crystal  system  functional  remark  Gibbs energy barrier at 25 °C (largest rise from the reactants or any minimum reached first) [kJ/mol]  log10 of the Eyring rate per bond in s⁻¹ (25 °C, 1 mol/L of preassociated etchant)
aqueous reaction of HCl with TaO(OH)₂-NHTaO(OH)₂ (a model cluster for the oxidised surface of tantalum nitride) that breaks the Ta–N bond  3 further explicit waters, etchant at 1 mol/L, its parts already together, a path on which the metal first binds the new group  ωB97M-V/C-PCM//B3LYP-D4  this method missed its lab check; the metal has fewer neighbors than in many solids, so may react far more easily than its film; the metal may hold too few waters; ωB97M-V's barriers on metals are below measured ones; forms with a further bridge, which can be much lower, were left out  57.2  2.8